ordered Hf0.5Zr0.5O2 (Pc), nearest-neighbor V_{O}–Y_{Zr} pair, polar orthorhombic phase, Hf and Zr in alternate (001) planes, charge 0, spin 1/2, on the O site with 1 Hf and 2 Zr at a mean 2.11 Å, about C1 symmetry, nucleus: O with 2 Hf at 2.08 to 2.16 Å, 1 Zr at 2.13 Å and 1 Y at 3.00 Å, 4.78 Å from the atom with the most spin by PBEsol on HSE06 geometries → a_iso(¹⁷O) -6.58 MHz, axial component of the ¹⁷O hyperfine tensor, (A∥ − A_iso)/2 -3.16 MHz, eQV_zz/h at the ¹⁷O nucleus 1.09 MHz, spin-up minus spin-down electron count in the atom's Voronoi cell 0.042 electrons